Simulation summary

aminated m-HfO₂(001) holding bridging NH₂ and bridging OH at 3.8 and 3.8 per nm² respectively, recoil ejection of O from the surface, 11.03 eV O recoil perpendicular to and away from the surface, site 1.25 Å below the outermost atom, 2 O–Hf surface bonds, cell area 1.06 nm², 0 K, one run by r2SCAN molecular dynamics -> displacement of O along the outward surface normal after 55.24 fs 3.56 Å, displacement of O along the outward surface normal after 67.24 fs 4.03 Å
reaction chd* → cyclo[CH₂CHCHCHCHCH]* + H* on Rh(111) precovered with 3.0 PF₃ per nm², 1.01 nm² cell, chd: 1,3-cyclohexadiene by harmonic transition-state theory on r2SCAN+rVV10//rev-vdW-DF2 (remark: the same calculation in rev-vdW-DF2 missed its lab check on clean surfaces' barriers; the saddle is mainly another motion than the bond's breaking; the slab's lower magnetic state isn't used; may be too fast, as any rise to the separated fragments isn't counted) -> 200 °C forward rate constant, log10(k/s⁻¹) 9.6, 300 °C forward rate constant, log10(k/s⁻¹) 10.2, 400 °C forward rate constant, log10(k/s⁻¹) 10.7
ZrO₂:Nd (Pca2₁, 6.25% cation-site substitution, 1.56% of O sites vacant for charge balance), uniform switching through the tetragonal structure, (111) film, ε_biax = +2%, one quasirandom Zr₃₀Nd₂O₆₃ cell by r2SCAN+rVV10 (remark: not checked against measurements; the tetragonal structure is distorted) -> energy of the polarization-reversed state with respect to the starting state, for a fixed dopant arrangement 23.9 meV per formula unit, spontaneous polarization P_s (half the switched charge along c) 40.9 μC/cm2, out-of-plane spontaneous polarisation 23.2 μC/cm2
WO₃ glass, reaction W-O + H2S → W-SH + H-O of one molecule with one W-O bond, in the product state after cleavage of one typical W–O bond (length 1.93 Å, W–O–W angle 109°, W center bound to 6 O, departing O to 2 W) by r2SCAN+rVV10 (remark: a learned potential made the glass; its cells are open ones, with large voids; the attacked bond doesn't fully break) -> leaving-group distance d(W–O_lg) at the attacked W 2.13 Å, distance from the molecule-derived S to the attacked W site 2.40 Å, S(molecule)–H(transferred) distance 2.58 Å, separation between the departing oxygen and the hydrogen being transferred 0.99 Å
perovskite SrTiO3 with 4 Ca for Sr and 4 Zr for Ti in 8 formula units, one quasi-random cell, stress-free, space group P1, pseudocubic axes a ≤ b ≤ c by DFT (PBEsol) (remark: the same calculation in PBEsol on the r2SCAN+rVV10 structure missed its lab check) -> optical dielectric constant along the a axis 5.26, ε_∞ (E ∥ b) 5.20, high-frequency dielectric constant along c 5.19
Cl interstitial in amorphous In-Ga-O (In:Ga = 1:1), relative to ½Cl₂ with E_F at the conduction band minimum, for a site whose q = -1 configuration is chloride, Cl bridging two In atoms at 2.46 and 2.66 Å by HISS (remark: a learned potential made the glass; not checked against measurements; one site in one model) -> charged-state formation energy (q = -1) -0.59 eV
transition state of the gas-phase silylation MoH2Cp2 + SiHCl3 → MoH(SiCl3)Cp2 + H2, S = 0 pathway by ωB97X-D3(BJ) -> incipient H–H bond length 0.77 Å, H-H Mayer bond order (forming bond) 0.86
gas-phase ligand exchange Sc(Me-amd)3 + AlH3 → ScH(Me-amd)2 + AlH2(Me-amd), Me-amd: N,N'-dimethylacetamidinate by r2SCAN-D4//ωB97X-D3(BJ) (remark: not checked against measurements) -> Δ_rH(298 K) -9.9 kJ mol⁻¹
diamond (C), Cᵢ–B(C) pair, charge 0, spin 1/2, about Cs symmetry, nucleus: C with 4 C at 1.35 to 1.54 Å, 1.35 Å from the atom with the most spin by PBEsol on HSE06 geometries -> ¹³C isotropic hyperfine parameter a_iso -16.5 MHz, dipolar part of the ¹³C hyperfine interaction, (A∥ − A_iso)/2 1.96 MHz, local spin population from Voronoi analysis 0.012 electrons
Si₀.₅Ge₀.₅(100)-(2×1) with its dimer atoms each bearing one F, etch step F2(g) → F (on a further Si and a further Ge) + F (on the site's own Ge), with the surface's Si-Ge parted (the first reaction of F2 near the Ge-Ge back bond of (*Ge)GeF3; once the site has reacted with 2 F2), 1.22 nm² surface cell by transition-state theory on HSE06-D3(BJ)//r2SCAN+rVV10 (remark: r2SCAN+rVV10 missed its lab check on barriers; a lower path may exist; another bond may react more easily; one random arrangement of the alloy; the saddle may be that of another motion) -> log10 of the rate per vacant site in s⁻¹ for barrier crossing from the gas phase, 1 Torr and 25 °C 2.1, log10 of the rate per vacant site in s⁻¹ for barrier crossing from the gas phase, 1 Torr and 250 °C 2.7, log10 of the rate per vacant site in s⁻¹ for barrier crossing from the gas phase, 1 Torr and 600 °C 3.1
substoichiometric polar Pca2_1 ZrO₂ with uncompensated oxygen vacancies occupying 3.12% of the O sublattice, Zr₃₂O₆₂ cell, energetically most favorable orientation of this phase when held to the polar phase's (111) plane at +2% equibiaxial strain by r2SCAN+rVV10 (remark: not checked against measurements) -> shortest pseudocubic lattice parameter 5.099 Å, intermediate axis length of the pseudocubic unit cell 5.103 Å, largest pseudocubic lattice parameter 5.314 Å
a-InGaZnO (In:Ga:Zn = 1:2:1), O atom (bonded to 1 In, 2 Ga and 1 Zn; 3.40 Å from the defect) at an O vacancy holding one H (charge -1; as H on metal; the missing O was bonded to 1 In and 2 Zn; nearest metals Zn at 1.7 Å, Zn at 1.9 Å, In at 2.3 Å, Ga at 3.3 Å and Ga at 3.7 Å) by DFT (r2SCAN) (remark: not checked against measurements; a learned potential made the glass; metals trap two of the electrons, and in HSE06 such forms are almost never as stable as charge +1; without the cell's charged background, about 0.2 eV higher per unit of positive charge; with the core hole its sign may differ) -> initial-state O 1s core-level binding energy shift relative to the O average in the defect-free film 0.30 eV, O 1s binding energy shift in the initial-state approximation, relative to the same atom without the defect 0.09 eV
amorphous In-Zn oxide (In:Zn = 1:2), In atom (bonded to 5 O; 3.57 Å from the defect) at an O vacancy holding one H (charge -1; as H on metal; the missing O was bonded to 2 In and 2 Zn; nearest metals Zn at 1.9 Å, In at 2.1 Å, Zn at 2.4 Å, In at 2.5 Å and Zn at 2.9 Å) by HSE06 on r2SCAN geometries (remark: such values missed their lab check, which had only other elements; a learned potential made the glass; it may ionize in a larger cell; metals trap two of the electrons, and in HSE06 such forms are almost never as stable as charge +1; includes a lasting rearrangement of the glass; the sign means little, as η is near 1) -> ¹¹⁵In quadrupolar coupling constant C_Q 194 MHz
low quartz (SiO₂), Zr(Si)–Al(Si) pair, total magnetic moment 1 μB for q = 0 and 0 μB for q = -1 by DFT (r2SCAN) (remark: the pair isn't bound at some charges; this method missed its lab check) -> acceptor ionization energy (0/-) 0.95 eV, (0/-) charge transition level below the CBM 5.66 eV
HCl-treated Si(110) (starting termination of one H per top Si, uptake of 0.8 HCl per nm²), recoil ejection of H from the surface, primary knock-on atom H in the topmost position, 1 H–Si bond to the slab, directed along the normal toward vacuum, 1.25 nm² cell, 0 K by r2SCAN+rVV10 on r2SCAN geometries (remark: the same calculation in r2SCAN missed its lab check on differences between elements' cohesive energies) -> rigid dissociation energy for loss of neutral H (no atoms relaxed) 3.65 eV
gaseous Hf(NHMe)4, name: tetrakis(methylamido)hafnium by G0W0@ωB97X-D3(BJ)//ωB97X-D3(BJ) (remark: not checked against measurements) -> ionization energy of occupied level 7, counted from the highest, degenerate levels grouped 14.0 eV, ionization energy of occupied level 8, counted from the highest, degenerate levels grouped 14.4 eV, ionization energy of occupied level 9, counted from the highest, degenerate levels grouped 14.6 eV, ionization energy of occupied level 10, counted from the highest, degenerate levels grouped 15.6 eV, ionization energy of occupied level 11, counted from the highest, degenerate levels grouped 15.9 eV, ionization energy of occupied level 12, counted from the highest, degenerate levels grouped 21.0 eV